Compound, Space group, Functional, Nearest neighbours (U–Se) [Å], Nearest neighbours (Ce–Se) [Å], Nearest neighbours (Cs–Se) [Å]
Cs4Ce3USe8, R-3m, r2SCAN+rVV10, 2.98, 3.00, 3.60